a single Cu adatom on W(110) with Bi in a quarter of its top layer by transition-state theory on r2SCAN+rVV10 (remark: not checked against measurements; the adatom is metastable, as it's lower once it enters or rearranges the surface; probably depends on the cell's size; the added element's arrangement is assumed; the prefactor is assumed, and may be tenfold off) -> site-exchange rate per path with a top-layer atom, 25 °C 0.069 s⁻¹, site-exchange rate per path with a top-layer atom, 100 °C 44 s⁻¹, site-exchange rate per path with a top-layer atom, 250 °C 70000 s⁻¹, site-exchange rate per path with a top-layer atom, 400 °C 4.2e+06 s⁻¹
homoepitaxial Mo adatom on Mo(211) by transition-state theory on r2SCAN+rVV10 (remark: this method missed its lab check on barriers; the slab's magnetism may be an artefact; the prefactor is assumed, and may be tenfold off) -> site-exchange rate per path with a top-layer atom, 25 °C 2.3e-09 s⁻¹, site-exchange rate per path with a top-layer atom, 100 °C 4.1e-05 s⁻¹, site-exchange rate per path with a top-layer atom, 250 °C 2.8 s⁻¹, site-exchange rate per path with a top-layer atom, 400 °C 1300 s⁻¹
one Cu adatom on Cu(100) with substitutional Ir at x = 0.25 in the first atomic layer by transition-state theory on RPBE with r2SCAN+rVV10's prefactor (remark: not checked against measurements; the adatom is partly embedded, or the surface buckles under it; probably depends on the cell's size; the added element's arrangement is assumed; the prefactor is assumed, and may be tenfold off) -> site-exchange rate per path with a top-layer atom, 25 °C 1400 s⁻¹, site-exchange rate per path with a top-layer atom, 100 °C 110000 s⁻¹, site-exchange rate per path with a top-layer atom, 250 °C 1.6e+07 s⁻¹, site-exchange rate per path with a top-layer atom, 400 °C 2.5e+08 s⁻¹